At the HISS+SOC level, In2K2I5Br (space group P1) shows an enthalpy of mixing ΔH_mix from the R3 end members KInI3 and KInBr3 of 4.031 meV per atom.